Computed values

GFN1-xTB (tight binding) predicts that C6Si5Sn [P31m, No. 157] has a mh* (harmonic average over directions) of 1.059 m_e, a G_VRH of 118.1 GPa, a polycrystalline Young's modulus (Hill) of 294.2 GPa, an elastic stiffness coefficient c11 of 366.4 GPa and an elastic stiffness coefficient c12 of 122.2 GPa.
vdW-DF-cx predicts that CaC2-type barium peroxide has a mh* (harmonic average over directions) of 2.974 m_e.
DFT (LDA) predicts that RbNiF3 [Pm-3m] (remark: doubtful) has a mh* (harmonic average over directions) of 6.711 m_e.
DFT (r2SCAN) gives vacancy-ordered double perovskite cesium tellurium chloride a mh* (harmonic average over directions) of 2.301 m_e.
DFT (PBEsol) gives Ag4S4Ti [I-42m, No. 121] (remark: doubtful) a mh* (harmonic average over directions) of 1.197 m_e.
revTPSS predicts that CaO6Sn2Sr [Fm-3m, No. 225] (at 5 GPa) has a mh* (harmonic average over directions) of 0.964 m_e.
DFT (PBEsol) predicts that NaCrO2 [C2/m] (+1.5% uniaxial strain along [001]) has a mh* (harmonic average over directions) of 2.337 m_e, a maximum site-projected spin moment of 2.680 μ_B, an E_strain of 1.157 meV per atom and a stress along the uniaxial loading direction (positive for tension) of 2.704 GPa.
PBE+D4 predicts that ordered Cd0.25Zn0.75O [Amm2, No. 38] has a mh* (harmonic average over directions) of 0.241 m_e.
DFT (PBE) predicts that Cd2Mg2SSeTe2 [Pmm2, No. 25] (remark: doubtful) has a mh* (harmonic average over directions) of 0.308 m_e.
DFT (PBEsol) gives LaLuO3 [Pnma] (+1.6% biaxial strain in the (010) plane, other dimensions held) a mh* (harmonic average over directions) of 1.066 m_e, an E_strain of 7.647 meV per atom and a mean in-plane normal stress in the tension-positive convention of 5.562 GPa.
DFT (PBEsol) gives HfO6Pb2Sn [P4mm, No. 99] a mh* (harmonic average over directions) of 0.650 m_e.
DFT (PBE) gives Hf2O6PbSr [I4mm, No. 107] (remark: doubtful) a mh* (harmonic average over directions) of 1.562 m_e.
DFT (PBEsol) gives Ga3In2N9Sc3Y [P31m, No. 157] (-2% uniaxial strain along [1-100]) (remark: doubtful) a mh* (harmonic average over directions) of 0.624 m_e.
DFT (PBEsol) gives ordered Ge0.25Si0.75O2 [C2/m, No. 12] a mh* (harmonic average over directions) of 1.257 m_e.
rSCAN predicts that ordered Sc0.5Al0.5N [R-3m, No. 166] has a mh* (harmonic average over directions) of 0.485 m_e.
PBE+D3 gives a sheet of Bi2Te2Se a mh* (harmonic average over directions) of 0.351 m_e.
DFT (PBEsol) gives YIn2GaO6 [R3] a mh* (harmonic average over directions) of 1.820 m_e.
DFT (LDA) predicts that ordered GeS0.125Se0.875 [Cm, No. 8] (-1.5% uniaxial strain along [010]) (remark: doubtful) has a mh* (harmonic average over directions) of 0.397 m_e.
DFT (r2SCAN) predicts that ordered Sn0.6Si0.4 [Cm, No. 8] has a mh* (harmonic average over directions) of 0.073 m_e.
DFT (PBE) predicts that AlAs3GaIn [P3m1, No. 156] (remark: doubtful: the gap is so narrow that the bands may be inverted) has a mh* (harmonic average over directions) of 0.068 m_e.
DFT (PBE) gives SrPbTiSnO6 [P42/mmc] (remark: doubtful) a mh* (harmonic average over directions) of 1.381 m_e.
optB88-vdW gives ordered W0.75Mo0.25S2 [Imm2, No. 44] (-1% uniaxial strain along [100]) a mh* (harmonic average over directions) of 0.729 m_e, an E_strain of 1.308 meV per atom and a stress along the uniaxial loading direction (positive for tension) of -2.320 GPa.
PBE+D3 gives PbZn5S6 [P3m1] a mh* (harmonic average over directions) of 0.563 m_e.
mBJ predicts that InNbO8TaY [P2, No. 3] has a mh* (harmonic average over directions) of 2.357 m_e.